Relaxed structures from a DFT study of an O vacancy near the interface of orthorhombic HfO2(100) on amorphous SiO2

They can include metastable forms and reference structures, such as a clean host or a free molecule. Learned potentials proposed many of the starting structures, and made any amorphous part.

A periodic cell (Hf50O173Si37), relaxed in HSE06:
260
Lattice="11.2608 0 0 0.0512 11.2991 0 0 0 25.829" pbc="T T T"
O 9.633 7.982 0.019
O 6.655 1.091 0.197
O 9.234 1.848 0.173
O 2.857 6.013 0.153
O 4.918 7.651 0.232
O 0.326 6.767 0.324
O 7.231 8.839 0.289
O 4.864 4.159 0.428
O 2.468 10.931 0.397
Hf 9.054 4.105 0.91
Hf 1.074 4.956 0.939
Hf 2.393 1.847 0.955
Hf 3.542 9.286 1.084
Hf 11.248 8.587 1.174
Hf 4.605 5.882 1.292
Hf 6.795 10.681 1.267
Hf 10.406 0.619 1.39
Hf 5.857 2.795 1.365
Hf 8.195 7.376 1.412
O 8.752 10.71 1.735
O 4.202 1.621 1.82
O 10.845 3.666 1.801
O 6.543 6.196 1.881
O 1.845 8.426 1.89
O 0.926 1.094 2.43
O 7.661 3.321 2.398
O 1.992 3.399 2.429
O 5.299 10.048 2.396
O 8.852 5.585 2.559
O 4.139 7.875 2.648
O 9.891 7.907 2.553
O 10.987 10.201 2.642
O 6.448 1.007 2.739
O 3.202 5.563 2.658
O 0.711 6.102 2.934
O 5.286 4.004 3.04
O 7.478 8.646 2.989
O 3.008 10.682 3.025
O 9.748 1.62 3.074
Hf 4.579 0.509 3.607
Hf 0.243 2.835 3.589
Hf 7.027 5.094 3.634
Hf 2.402 7.291 3.606
Hf 9.24 9.663 3.698
Hf 7.912 1.804 4.008
Hf 3.41 4.058 4.014
Hf 10.259 6.276 4.004
Hf 5.627 8.552 3.96
Hf 1.248 10.837 3.963
O 3.482 1.969 4.468
O 10.291 4.218 4.502
O 5.803 6.5 4.48
O 1.237 8.75 4.492
O 8.07 11.056 4.525
O 0.502 1.287 4.999
O 7.269 3.555 5.041
O 9.525 8.078 5.041
O 5.043 10.313 5.014
O 2.734 5.804 5.109
O 1.661 3.536 5.207
O 8.433 5.805 5.192
O 3.921 8.049 5.239
O 10.671 10.34 5.235
O 6.154 1.293 5.312
O 9.127 2.023 5.739
O 4.647 4.252 5.718
O 0.167 6.51 5.712
O 6.916 8.791 5.677
O 2.449 11.047 5.706
Hf 0.065 8.597 6.247
Hf 2.285 1.793 6.258
Hf 9.061 4.069 6.272
Hf 4.548 6.321 6.264
Hf 6.82 10.848 6.264
Hf 10.313 0.627 6.592
Hf 5.825 2.867 6.649
Hf 1.35 5.112 6.645
Hf 8.079 7.397 6.579
Hf 3.627 9.64 6.597
O 6.392 6.207 7.104
O 1.904 8.521 7.123
O 4.102 1.739 7.18
O 10.887 3.961 7.156
O 8.634 10.791 7.16
O 0.818 1.135 7.571
O 9.856 7.93 7.623
O 5.384 10.204 7.632
O 7.601 3.427 7.694
O 3.136 5.642 7.675
O 8.739 5.665 7.813
O 4.255 7.945 7.837
O 10.99 10.173 7.793
O 6.49 1.156 7.946
O 1.975 3.378 7.908
O 0.76 6.239 8.333
O 7.495 8.532 8.32
O 9.733 1.74 8.408
O 5.233 3.94 8.414
O 3.061 10.778 8.357
Hf 4.716 0.637 8.93
Hf 0.176 2.87 8.921
Hf 6.915 5.194 8.887
Hf 2.491 7.399 8.855
Hf 9.187 9.698 8.855
Hf 1.214 10.779 9.129
Hf 10.164 6.393 9.164
Hf 7.895 1.914 9.326
Hf 3.408 4.019 9.331
Hf 5.675 8.669 9.272
O 1.203 8.729 9.642
O 5.672 6.575 9.67
O 10.271 4.328 9.811
O 8.24 11.216 9.94
O 3.516 1.95 9.972
O 0.632 1.218 10.08
O 2.718 5.813 10.234
O 9.558 8.135 10.212
O 5.144 10.433 10.22
O 10.662 10.34 10.331
O 7.272 3.699 10.383
O 8.377 5.949 10.374
O 3.865 8.168 10.509
O 6.156 1.45 10.591
O 1.596 3.529 10.6
O 6.971 8.918 10.941
O 4.63 4.291 11.032
O 11.259 6.539 10.997
O 9.105 2.199 11.131
O 2.251 10.81 11.098
Hf 4.439 6.383 11.414
Hf 0.118 8.633 11.414
Hf 2.162 1.544 11.486
Hf 9.005 4.258 11.472
Hf 6.703 10.923 11.637
Hf 9.939 0.407 11.652
Hf 1.229 5.254 11.831
Hf 8.2 7.533 11.82
Hf 5.886 3.037 12.076
O 6.357 6.344 12.132
O 1.806 8.209 12.279
Hf 3.328 9.466 12.295
O 10.815 3.977 12.492
O 0.281 1.478 12.583
O 8.43 11.045 12.561
O 3.006 5.793 12.806
O 3.457 0.991 12.935
O 9.867 8.155 12.862
O 10.954 10.285 12.905
O 8.753 5.783 12.963
O 5.162 10.35 13.043
O 6.072 1.256 13.092
O 4.598 7.719 13.136
O 1.902 3.263 13.238
O 7.446 3.789 13.191
Si 0.289 2.865 13.388
Si 6.078 7.207 13.544
O 7.269 8.242 13.523
O 4.536 3.404 13.557
Si 4.777 0.503 13.747
O 0.804 5.827 13.753
Si 10.314 9.253 13.995
Si 7.783 5.136 14.115
O 2.72 9.835 14.171
Si 2.28 6.105 14.298
Si 3.167 3.493 14.36
O 6.446 5.984 14.583
O 0.321 8.708 14.816
O 11.024 2.676 14.85
O 2.894 4.869 15.148
O 9.186 9.587 15.106
O 2.54 7.415 15.178
Si 1.89 8.904 15.177
O 4.757 0.654 15.375
O 2.869 2.339 15.46
O 8.645 4.971 15.467
O 0.419 0.297 15.968
Si 11.074 1.768 16.182
Si 4.11 1.807 16.345
O 9.494 7.335 16.414
O 5.077 3.115 16.507
O 9.527 1.562 16.588
Si 9.201 8.924 16.598
Si 9.383 5.753 16.689
O 1.808 9.508 16.701
O 10.783 4.997 16.979
Si 0.577 10.461 17.146
O 0.597 2.649 17.288
O 7.499 2.999 17.331
O 7.784 9.11 17.408
O 10.431 9.659 17.377
Si 6.048 3.548 17.723
O 3.69 1.379 17.86
Si 8.727 2.13 17.862
Si 11.07 3.827 18.072
O 6.119 5.126 18.095
O 8.647 5.549 18.101
O 0.804 0.024 18.493
O 8.19 0.881 18.711
O 9.746 3.092 18.681
Si 7.144 8.875 18.903
O 5.55 2.758 19.035
Si 7.339 5.76 18.987
O 5.554 9.118 19.236
Si 4.253 1.849 19.327
O 0.661 4.404 19.285
O 7.293 7.326 19.285
O 1.406 6.931 19.694
O 7.998 9.831 19.891
Si 8.532 0.026 20.033
O 0.617 9.365 20.045
Si 0.424 10.95 20.005
O 4.748 0.566 20.147
O 10.107 0.014 20.298
O 3.292 2.67 20.363
O 7.447 4.984 20.401
Si 1.12 5.483 20.357
O 3.159 8.805 20.474
Si 1.634 8.266 20.586
Si 4.771 8.857 20.655
O 2.49 5.042 21.036
O 1.274 0.402 21.101
O 4.971 4.525 21.06
O 7.866 0.781 21.268
Si 3.537 3.914 21.406
O 5.234 7.48 21.368
Si 6.47 4.571 21.62
O 0.079 5.644 21.59
O 5.202 9.983 21.746
Si 4.912 0.283 21.751
O 1.111 7.98 22.098
O 6.862 3.104 22.152
Si 6.915 1.497 22.335
O 3.506 0.578 22.472
Si 1.898 0.678 22.553
O 6.453 5.689 22.801
Si 0.435 6.671 22.799
Si 5.471 6.981 22.888
O 3.493 3.652 23.017
O 1.504 2.143 23.124
O 4.075 6.69 23.635
O 1.398 10.897 23.641
O 7.756 1.328 23.73
O 10.349 6.812 23.671
O 1.593 6.214 23.82
O 6.211 8.144 23.765
Si 2.594 2.867 24.126
Si 2.802 6.951 24.634
O 3.383 1.777 24.995
O 2.636 8.474 25.146
Si 7.815 1.899 25.212
Si 10.136 6.443 25.248
Si 5.872 8.66 25.237
Si 1.189 11.068 25.217
O 1.888 3.582 25.462
O 10.623 4.793 25.484
O 7.392 3.412 25.592
O 5.206 10.091 25.599
O 0.605 1.23 25.728
O 8.592 5.891 25.794
O 11.194 10.221 25.82

A periodic cell (Hf100O347Si74, charge +2), relaxed in HSE06:
521
Lattice="11.312 11.2991 0 -11.2096 11.2991 0 0 0 25.829" pbc="T T T"
O -0.095 10.202 0.042
O -1.548 19.261 0.026
O -4.448 12.323 0.098
O 2.939 17.294 0.145
O -0.07 21.504 0.08
O 2.876 5.993 0.156
O -6.296 7.611 0.217
O 4.938 7.628 0.215
O -3.998 8.835 0.241
O 6.757 12.364 0.16
O 0.351 6.746 0.309
O 7.242 8.842 0.257
O -1.885 13.217 0.327
O 9.321 13.192 0.309
O 0.432 18.075 0.302
O -8.831 10.898 0.351
O 2.44 10.901 0.416
O -6.311 15.449 0.39
O 4.94 15.45 0.403
Hf -2.185 4.097 0.955
Hf 1.093 4.949 0.979
Hf -8.823 13.113 0.952
Hf 2.444 13.116 0.984
Hf -2.109 15.436 0.973
Hf 1.176 16.274 0.999
Hf -7.704 9.299 1.093
Hf 3.548 9.289 1.112
Hf -0.002 8.548 1.187
Hf 0.038 19.851 1.231
Hf 4.619 5.864 1.29
Hf -4.435 10.647 1.279
Hf 6.801 10.674 1.277
Hf 5.926 14.087 1.348
Hf 4.677 17.152 1.313
Hf -3.058 7.363 1.394
Hf -5.343 14.092 1.352
Hf -3.022 18.676 1.4
Hf -0.761 11.881 1.46
Hf 10.457 11.9 1.458
O -2.487 10.711 1.749
O 8.748 10.705 1.77
O -6.986 12.899 1.763
O 4.271 12.913 1.807
O -0.394 3.686 1.851
O -4.7 6.196 1.886
O 1.855 8.41 1.901
O -0.331 15.028 1.864
O -4.652 17.478 1.869
O 1.921 19.729 1.875
O 0.94 1.079 2.446
O 2.014 3.372 2.422
O -5.965 10.041 2.382
O 5.303 10.047 2.408
O -3.544 14.613 2.394
O 7.704 14.618 2.416
O -1.379 7.895 2.546
O 0.998 12.378 2.468
O 2.055 14.671 2.457
O -2.404 5.581 2.569
O 3.197 5.551 2.645
O -7.107 7.854 2.638
O 4.154 7.86 2.646
O 3.196 16.849 2.618
O -2.357 16.885 2.573
O -1.345 19.197 2.568
O -0.256 10.171 2.678
O -4.746 12.3 2.695
O 6.506 12.307 2.728
O -0.225 21.48 2.691
O 0.715 6.105 2.932
O -3.791 8.677 2.944
O 0.751 17.453 2.929
O 7.467 8.643 2.975
O -8.248 10.684 2.995
O 3.019 10.674 3.029
O -5.924 15.296 3.001
O 5.321 15.347 2.999
O -1.499 1.622 3.121
O -1.435 12.924 3.11
Hf 0.256 2.831 3.615
Hf -4.226 5.094 3.642
Hf 2.417 7.285 3.615
Hf -6.617 11.802 3.592
Hf 4.644 11.808 3.617
Hf 0.305 14.132 3.628
Hf -4.18 16.391 3.64
Hf 2.467 18.595 3.612
Hf -2.016 9.649 3.712
Hf 9.227 9.654 3.724
Hf 3.415 4.048 4.009
Hf -0.997 6.267 4.014
Hf -5.625 8.547 3.956
Hf 5.631 8.552 3.968
Hf -10 10.828 3.98
Hf 1.266 10.821 3.994
Hf -3.288 13.099 4.009
Hf 7.962 13.102 4.024
Hf 3.462 15.354 4.01
Hf -0.953 17.579 4.028
O -7.721 13.258 4.444
O -0.96 4.217 4.518
O -5.452 6.502 4.477
O 5.804 6.493 4.471
O 1.256 8.742 4.505
O -3.186 11.056 4.515
O 8.065 11.057 4.536
O 3.542 13.269 4.469
O -0.905 15.527 4.523
O 1.302 20.047 4.495
O 0.509 1.276 5.011
O -1.73 8.066 5.037
O -6.212 10.311 4.996
O 5.045 10.311 5.023
O 0.562 12.577 5.027
O -3.935 14.848 5.033
O 7.315 14.852 5.045
O 2.74 5.794 5.105
O 2.793 17.1 5.094
O -1.682 19.369 5.054
O 1.67 3.529 5.2
O -2.826 5.801 5.194
O -7.333 8.047 5.235
O 3.927 8.043 5.242
O -0.584 10.331 5.248
O 1.719 14.833 5.217
O -2.78 17.101 5.197
O -5.053 12.589 5.286
O 6.201 12.59 5.309
O -0.536 21.632 5.253
O 0.176 6.508 5.712
O -4.329 8.792 5.656
O 6.925 8.791 5.673
O -8.796 11.043 5.701
O 2.462 11.047 5.718
O -2.082 13.319 5.743
O -6.55 15.544 5.698
O 4.705 15.55 5.71
O 0.229 17.812 5.718
O 9.173 13.321 5.753
Hf -2.199 4.067 6.282
Hf 4.551 6.314 6.264
Hf 0.072 8.591 6.257
Hf -4.436 10.848 6.256
Hf 6.819 10.85 6.276
Hf -8.919 13.086 6.26
Hf 2.344 13.092 6.273
Hf -2.145 15.365 6.282
Hf 4.601 17.616 6.265
Hf 0.121 19.896 6.261
Hf 1.353 5.108 6.645
Hf -3.181 7.395 6.581
Hf -7.627 9.635 6.599
Hf 3.635 9.634 6.609
Hf -0.89 11.925 6.603
Hf 10.364 11.924 6.602
Hf -5.379 14.16 6.643
Hf -3.131 18.696 6.59
Hf 5.875 14.166 6.656
Hf 1.402 16.41 6.652
O -4.87 6.21 7.104
O 1.91 8.52 7.126
O -4.817 17.505 7.102
O 1.96 19.825 7.128
O -0.369 3.961 7.156
O -2.624 10.786 7.153
O 8.634 10.787 7.166
O -7.099 13.032 7.164
O 4.157 13.038 7.188
O -0.318 15.259 7.163
O 0.825 1.13 7.571
O -1.404 7.928 7.62
O -5.871 10.2 7.619
O 5.388 10.2 7.642
O 0.879 12.432 7.59
O -1.35 19.227 7.629
O 3.14 5.638 7.672
O -3.608 14.723 7.691
O 7.649 14.726 7.699
O 3.187 16.942 7.671
O -2.523 5.664 7.809
O -7.004 7.943 7.839
O 4.259 7.941 7.841
O -0.265 10.172 7.799
O -2.47 16.961 7.813
O -0.219 21.47 7.801
O 1.98 3.373 7.893
O -4.715 12.452 7.93
O 6.542 12.453 7.947
O 2.029 14.678 7.915
O 0.764 6.242 8.327
O -3.766 8.529 8.314
O 7.495 8.528 8.323
O 0.814 17.539 8.336
O -1.527 1.74 8.41
O -8.194 10.777 8.353
O 3.065 10.776 8.365
O -1.473 13.037 8.407
O -5.976 15.239 8.398
O 5.281 15.244 8.414
Hf 0.179 2.871 8.917
Hf -4.347 5.196 8.888
Hf 2.494 7.4 8.856
Hf -2.074 9.699 8.854
Hf 9.186 9.699 8.861
Hf -6.489 11.933 8.921
Hf 4.768 11.935 8.941
Hf 0.23 14.169 8.93
Hf -4.297 16.493 8.885
Hf 2.545 18.696 8.86
Hf -10.042 10.773 9.129
Hf 1.217 10.788 9.136
Hf -1.095 6.392 9.158
Hf -1.045 17.692 9.165
Hf 3.408 4.023 9.318
Hf -5.582 8.665 9.271
Hf 5.675 8.671 9.28
Hf -3.313 13.21 9.319
Hf 7.947 13.215 9.329
Hf 3.46 15.317 9.338
O 1.215 8.737 9.642
O 1.259 20.026 9.648
O -5.59 6.574 9.677
O 5.673 6.576 9.672
O -0.996 4.33 9.798
O -0.938 15.629 9.808
O -3.028 11.214 9.93
O 8.242 11.219 9.946
O 3.562 13.249 9.976
O -7.692 13.251 9.952
O 0.628 1.213 10.074
O 0.668 12.518 10.104
O 2.719 5.816 10.231
O -1.702 8.136 10.206
O -6.106 10.432 10.206
O 5.144 10.435 10.231
O 2.772 17.113 10.238
O -1.655 19.433 10.214
O -0.6 10.341 10.327
O -0.546 21.637 10.331
O -2.887 5.953 10.368
O -3.941 14.996 10.375
O 7.317 15.001 10.383
O -2.837 17.247 10.37
O -7.394 8.168 10.524
O 3.866 8.171 10.518
O 1.589 3.534 10.571
O -5.054 12.746 10.582
O 6.207 12.75 10.597
O 1.645 14.831 10.604
O -4.289 8.917 10.94
O 6.97 8.923 10.945
O 0.005 6.547 10.982
O -6.583 15.592 11.018
O 4.678 15.589 11.041
O 0.046 17.84 10.997
O -2.154 2.205 11.126
O -9.002 10.81 11.097
O 2.256 10.819 11.109
O -2.102 13.501 11.119
Hf 4.44 6.385 11.412
Hf 0.123 8.636 11.4
Hf 4.495 17.68 11.424
Hf 0.161 19.932 11.413
Hf -2.259 4.263 11.461
Hf -9.048 12.85 11.463
Hf 2.213 12.851 11.497
Hf -2.205 15.557 11.463
Hf -4.553 10.922 11.63
Hf 6.702 10.928 11.646
Hf -1.255 11.719 11.645
Hf 9.991 11.712 11.643
Hf 1.232 5.262 11.82
Hf -3.057 7.535 11.815
Hf 1.279 16.56 11.833
Hf -3.015 18.831 11.815
O -4.899 6.336 12.142
Hf -5.325 14.335 12.053
Hf 5.941 14.342 12.083
O -4.857 17.641 12.139
O 1.801 8.224 12.297
Hf -7.945 9.457 12.293
Hf 3.326 9.471 12.307
O 1.844 19.505 12.293
O -0.447 3.996 12.466
O -2.821 11.051 12.548
O -0.396 15.284 12.49
O 0.289 1.49 12.573
O 8.433 11.054 12.562
O 0.33 12.789 12.612
O 2.997 5.817 12.803
O 3.049 17.107 12.812
O -1.383 8.158 12.851
O -0.291 10.295 12.891
O -7.752 12.33 12.912
O 3.511 12.317 12.947
O -1.353 19.462 12.859
O -0.258 21.593 12.899
O -2.496 5.789 12.956
O -6.118 10.357 13.026
O -2.459 17.083 12.953
O 4.596 7.723 13.146
O 5.156 10.363 13.055
O -5.141 12.56 13.092
O 6.127 12.565 13.101
O 1.893 3.319 13.186
O -6.656 7.711 13.157
O 1.957 14.584 13.24
O -3.765 15.082 13.169
O 7.511 15.089 13.189
Si 0.288 2.885 13.357
Si 0.344 14.186 13.395
Si 6.076 7.207 13.549
O -3.986 8.245 13.521
O 7.267 8.242 13.525
O -6.66 14.749 13.539
Si -5.171 7.202 13.552
O 4.599 14.726 13.574
O 0.792 5.858 13.742
Si -6.447 11.811 13.722
Si 4.828 11.818 13.754
O 0.846 17.133 13.758
Si -0.942 9.268 13.967
Si -0.923 20.572 13.982
Si -3.453 5.133 14.11
Si -3.435 16.426 14.09
O -8.563 9.849 14.172
O 2.715 9.863 14.189
Si 3.161 3.559 14.298
Si 2.263 6.149 14.291
Si 2.319 17.424 14.3
Si 3.222 14.82 14.361
O -4.777 5.989 14.6
O -4.755 17.282 14.589
O -0.254 2.71 14.816
O 0.305 8.753 14.839
O 0.332 20.031 14.831
O -0.166 14.034 14.872
O 2.893 4.911 15.131
O -2.089 9.588 15.066
O 9.139 9.614 15.074
O 2.513 7.449 15.197
Si 1.877 8.945 15.196
O 2.944 16.194 15.155
O 2.556 18.735 15.193
Si 1.908 20.225 15.173
O -2.564 4.948 15.447
O -6.512 11.951 15.354
O 4.808 11.978 15.384
O -8.381 13.685 15.361
O -2.554 16.23 15.429
O 2.917 13.669 15.467
O -10.871 11.592 15.899
O 0.448 11.664 16.013
Si -0.222 1.783 16.13
Si -0.119 13.152 16.213
Si -7.19 13.121 16.269
Si 4.155 13.129 16.347
O -1.728 7.315 16.389
O -1.829 18.65 16.391
Si -2.042 8.896 16.532
O -6.158 14.359 16.535
O 5.123 14.436 16.538
O 9.545 12.903 16.557
O -1.67 12.978 16.641
Si -2.102 20.243 16.557
Si -1.835 5.73 16.668
O 1.771 9.562 16.724
Si -1.9 17.066 16.654
O 1.802 20.842 16.703
O -0.436 4.998 17.017
O -0.478 16.39 17.029
Si 0.532 21.773 17.085
O 0.597 2.624 17.24
Si 0.524 10.498 17.155
O -3.484 9.057 17.328
O 0.662 14.042 17.319
O 7.681 9.15 17.356
O -0.879 9.675 17.36
O 7.556 14.347 17.368
O -0.859 20.951 17.35
O -3.743 14.322 17.456
O -7.775 12.748 17.741
Si -5.25 14.713 17.813
Si 6.091 14.853 17.757
O 3.721 12.691 17.859
Si -2.445 13.533 17.922
Si 8.78 13.451 17.857
O -2.73 16.822 18.005
Si -0.146 3.792 18.072
O -2.606 5.535 18.062
Si -0.104 15.233 18.1
O 6.162 16.429 18.17
O -5.261 16.273 18.273
O -10.571 11.382 18.433
O 0.691 11.346 18.54
O -1.482 3.074 18.687
O 8.227 12.19 18.684
Si -4.115 8.797 18.788
Si 6.953 8.879 18.803
O -2.985 12.274 18.773
O -1.421 14.491 18.755
Si -3.986 17.055 18.941
Si -3.872 5.737 18.994
O -5.759 13.735 19.022
O -5.752 8.874 19.086
O 5.349 9.029 19.124
O 5.607 14.022 19.051
O 7.151 7.328 19.164
Si -7.206 13.04 19.229
O 0.82 15.867 19.24
O 0.763 4.29 19.286
O -3.856 7.316 19.316
Si 4.302 13.12 19.327
O 1.304 6.862 19.674
O -3.492 9.888 19.815
O -7.138 11.545 19.85
O 1.836 18.319 19.798
O 7.661 9.881 19.853
O 0.856 20.718 19.936
Si 0.329 22.233 19.918
O 0.523 9.33 20.032
Si 0.287 10.906 20.037
Si -2.783 11.301 20.006
Si 8.451 11.273 19.98
O 4.755 11.805 20.12
O 9.99 10.927 20.197
Si 1.232 5.389 20.339
O -3.743 5.006 20.419
O 3.037 8.717 20.444
O -1.261 11.183 20.416
O -7.969 13.881 20.394
O 3.368 13.927 20.399
O -3.742 16.393 20.405
Si 1.385 16.841 20.361
Si 1.513 8.198 20.561
Si -6.284 8.671 20.589
Si 4.645 8.765 20.578
O -7.99 9.126 20.695
Si 1.746 19.657 20.663
O 2.725 5.065 20.859
O 2.725 16.319 21.023
O 1.084 11.732 21.143
O -10.278 11.785 21.091
Si -7.34 10.742 21.191
O -6.062 15.438 21.202
O 5.184 15.604 21.241
O 5.167 7.409 21.314
O -3.517 12.086 21.281
O 8.029 12.119 21.259
Si 3.583 3.835 21.402
O -6.04 7.328 21.367
O -5.954 9.984 21.512
Si 3.679 15.126 21.473
O 0.285 17.058 21.53
O 0.264 5.439 21.639
O 5.067 9.88 21.677
Si 4.75 11.45 21.703
Si 6.697 15.851 21.697
Si -4.636 15.97 21.657
O 0.991 7.907 22.065
O 1.157 19.414 22.134
O 7.343 14.501 22.258
O -3.837 14.638 22.258
O -8.083 11.463 22.361
O 3.339 11.716 22.38
Si 7.312 12.907 22.43
Si -3.431 13.16 22.387
O 5.808 12.342 22.53
Si -9.651 11.94 22.563
Si 1.776 11.951 22.575
O -4.68 5.713 22.837
Si 0.445 6.562 22.804
O -4.773 17.062 22.816
Si 0.535 18.032 22.808
Si -5.739 6.92 22.944
Si 5.423 7.045 22.875
O 3.388 3.633 22.998
O 1.415 2.132 23.116
O 3.495 14.897 23.065
O 1.465 13.432 23.154
O -0.922 6.679 23.645
O 4.057 6.702 23.627
O 4.184 17.897 23.648
O -5.091 8.194 23.717
O 6.158 8.221 23.723
O -10.191 10.887 23.658
O 1.245 10.874 23.667
O -0.822 18.087 23.661
O 1.615 6.205 23.835
O 8.15 12.639 23.788
O -2.963 12.69 23.793
O 1.715 17.564 23.773
Si 2.527 2.833 24.126
Si 2.586 14.117 24.162
Si 2.916 18.238 24.648
Si 2.804 6.952 24.659
O -7.894 12.998 24.922
O 3.356 12.987 24.984
O 2.777 19.773 25.103
Si -1.11 6.397 25.248
O 2.638 8.473 25.163
Si -5.383 8.658 25.233
Si 5.862 8.673 25.233
Si 1.153 11.046 25.255
Si -10.166 11.053 25.258
Si -3.25 13.209 25.331
Si 7.957 13.194 25.269
Si -1.034 17.731 25.259
O 1.889 3.549 25.478
O -0.617 4.76 25.52
O 1.945 14.857 25.51
O -0.547 16.093 25.513
O -6.048 10.083 25.608
O 5.19 10.089 25.63
O -3.763 14.701 25.576
O 7.471 14.696 25.602
O 0.567 1.226 25.761
O -2.658 5.863 25.8
O -1.604 7.945 25.824
O 0.637 12.51 25.769
O -2.59 17.182 25.792
